activated complex in the gas-phase protolytic reaction between MoCl3F2 and HF that yields MoCl2F3 and HCl, on the doublet surface
functional: ωB97X-D3(BJ)
absolute value of the imaginary frequency: 618 1/cm
sum of Hirshfeld atomic charges Σq over the fragment from reactant 1: 0.10 e
net unpaired spin population on the atoms from the first reactant: 0.97